Calculated properties

| formula | space group | case | method | shortest W–Se separation, defect charge -3 [Å] | shortest W–Se separation, defect charge -4 [Å] |
|---|---|---|---|---|---|
| cristobalite-like germanium(IV) selenide | I-42d, #122 | W interstitial | r2SCAN+rVV10 | 2.45 | 2.43 |